First-principles data

[PBE] GaAl₂NAs₂ in Imm2, No. 44, neutral aluminum-on-gallium antisite, 30-atom cell, from the pure elements: defect formation energy = -0.87 eV
[PBEsol] TiP (112̄0) surface in P6₃/mmc, No. 194, 8.6 Å film: surface energy σ = 1.96 J m-2
[LDA] ZrRuP in Pnma, (010) surface, 7.7 Å film: E_vac − EF = 4.40 eV
[PBEsol] Zr₃Si₃N₈ in R3, No. 146, neutral nitrogen interstitial, 28-atom cell (remark: doubtful): total magnetization of the cell = 0.180 Bohr magnetons, maximum site-projected spin moment = 0.012 Bohr magnetons
[PBE] zinc-blende SiGe (110) surface, 6.0 Å film, hydrogen-capped: theoretical bandgap energy = 1.55 eV [experimental value: Si0.5Ge0.5 (alloy, amorphous): optical gap = 1.45 eV (film, hydrogenated a-Si,Ge:H, about 50 at.% Ge, glow discharge, Tauc plot)]
[PBEsol] rhombohedral GeTe, neutral germanium vacancy, 32-atom cell, Te-rich: defect formation energy = 0.53 eV
[PBE+D3(BJ)] W2MoS3Se3 in Cm: hole effective mass (harmonic mean over directions) = 0.739 mₑ
[PBE] TiGeO₄ in I4₁md, No. 109: atomic volume = 10.3 A^3/atom
[PBE] AgCu₂Sn (001) surface in Cmcm, No. 63, 11.0 Å film: E_vac − EF = 4.41 eV
[PBEsol] C14 Mg2Y in P63/mmc: DOS within ~0.4 eV of EF = 1.114 states/eV per atom
[PBEsol] MgZnO₂ (010) surface in Cm, No. 8, 8.2 Å film: surface energy σ = 1.25 J m-2
[r2SCAN+D3(BJ)] ZrSn₃Se₈ in P3̄m1, No. 164, nanosheet, 2 layers: average electron effective mass = 0.30 mₑ
[MS2] D023 ZrAl₃ (100) surface, 6.0 Å film: DOS within ~0.2 eV of EF = 0.669 states/eV per atom
[PBEsol] SnGeSi in P3m1, No. 156: DOS within ~0.4 eV of EF = 0.107 states/eV per atom
[PBEsol] Ru₂NiCu (112̄0) surface in R3̄m, No. 166, 6.5 Å film: surface energy σ = 2.70 J m-2
[PBEsol] Ti₅NbN₆ in C2/m, No. 12: lattice parameter a = 9.936 angstrom, lattice parameter b = 2.995 angstrom, length of lattice vector c = 8.468 angstrom, ρ = 6.062 g/cm³, nearest-neighbor distance averaged over all atoms = 2.095 angstrom, ∠(a, c) of the conventional cell = 115.2 deg
[PBE] beta-Sn (100) surface in I4₁/amd, No. 141, 14.8 Å film: E_vac − EF = 4.09 eV [experimental value: work function = 4.4 eV ((100) face)]
[PBEsol] MgMn₃F₈ in Immm, No. 71, neutral oxygen in an interstitial position, 24-atom cell, from the pure elements (remark: doubtful: it includes the strain energy of another functional's geometry): defect formation energy = 0.03 eV
[LDA] PbSnSe2 in Pmm2: atomic volume = 26.7 A^3/atom
[PBEsol] NiAs-type NiBi in P6₃/mmc, No. 194, antimony-for-bismuth substitution, 25% Sb: DOS within ~0.4 eV of EF = 0.615 states/eV per atom
[PBEsol] MoMnCo2P2 in Pmn21: ρ = 8.050 g/cm³, nearest-neighbor distance averaged over all atoms = 2.259 angstrom, lattice parameter a = 3.540 angstrom, lattice parameter b = 5.793 angstrom, length of lattice vector c = 6.652 angstrom, mean separation ⟨d⟩ between molybdenum and its 13 closest neighbors = 2.652 angstrom
[LDA] PtCdPb (100) surface in P4/nmm, No. 129, 14.2 Å film (remark: doubtful: the k-mesh, or the interpolation on it, may be too coarse): density of states at the Fermi energy = 0.483 states/eV per atom
[PET-MAD-S 1.6 (machine-learned potential)] CaAl₂C₂ (110) surface in P2/m, No. 10, 5.0 Å film: surface energy σ = 0.36 J m-2
[PBEsol] Zn₃CdSe₄O₁₂ in P1̄, No. 2: mean separation ⟨d⟩ between zinc and its 6 closest neighbors = 2.149 angstrom